Simulation summary

wurtzite GaN (#186), interstitial H atom neighboring a N self-interstitial, charge +1, spin 1/2, about C1 symmetry, nucleus: Ga with 4 N at 1.89 to 1.97 Å, 2.74 Å from the atom with the most spin | r²SCAN on HSE06 geometries | nuclear quadrupole coupling constant (NQCC) of gallium-69: 44.2 MHz | Voronoi spin population of the atom: 0.022 electrons